Task: estimate the vdW-DF-cx result for the (110) facet of BaZn (Pm-3m) (16.9 Å slab).
Answer: work function φ 0.99 eV

Task: estimate the r2SCAN result for the (010) facet of Rh<sub>5</sub>Cu (C2/m) (5.6 Å slab).
Answer: work function φ 4.96 eV

Q: What does PBEsol give for the (110) facet of V<sub>5</sub>RhPt<sub>4</sub> (P4/mmm) (7.6 Å slab)?
A: The work function φ is 4.87 eV.

Q: What does HISS+SOC give for the (11-20) facet of HgP<sub>2</sub> (Cm) (10.0 Å slab) (remark: doubtful)?
A: The work function φ is 4.65 eV.